First-principles data

Zr2Pt3 in Immm, on the lattice of Nb2Pt3 | DFT (r2SCAN) | theoretical energy gap 0.00 eV